We ran PBEsol on Ti3GaN (P4/mbm) and found that its volume is 13.4 Å³ per atom.
We ran r2SCAN+rVV10 on the (110) facet of CoCu3Al4 (No. 123) (6.2 Å film) and found that its surface energy is 1.57 J/m².
When Be2Ge2PSbAs2 (P1) is calculated with r2SCAN, the volume is 20.5 Å³ per atom.
When Rh2NiAl3 (P4/mmm) is calculated with r2SCAN+SOC, the theoretical band gap is 0.00 eV.
When the (010) facet of HgSnS (No. 11) (6.0 Å film) is calculated with HSE06, the theoretical smallest direct gap is 1.453 eV.
We ran PBEsol on a neutral vacancy on the Zn sublattice (next to 1 Co, 2 Mg and 9 Zn) in MgCoZn11 (No. 2) (26-atom cell, from the pure elements) and found that its defect formation energy is 0.54 eV.
We ran PBEsol on the (100) surface of AlBAs2 (P-4m2) (5.5 Å film) and found that its surface energy is 0.96 J/m².
We ran r2SCAN+rVV10 on an atomically thin sheet of CaPb2Br6 and found that its ionization potential is 7.31 eV.